First-principles data

| Formula | Symmetry | Method | Result |
|---|---|---|---|
| TiPd₆Sb | P4/mmm | DFT (r2SCAN) | titanium 3d density of states at the Fermi energy per eV per titanium atom 0.80; palladium 4d density of states at the Fermi energy per eV per palladium atom 0.30; antimony 5s density of states at the Fermi energy per eV per antimony atom 0.017; antimony 5p density of states at the Fermi energy per eV per antimony atom 0.86 |
| Sr₂GaGe₃ | Cm | DFT (r2SCAN) | strontium 4d density of states at the Fermi energy per eV per strontium atom 0.32; gallium 4s density of states at the Fermi energy per eV per gallium atom 0.045; gallium 4p density of states at the Fermi energy per eV per gallium atom 0.36; germanium 4s density of states at the Fermi energy per eV per germanium atom 0.019; germanium 4p density of states at the Fermi energy per eV per germanium atom 0.24 |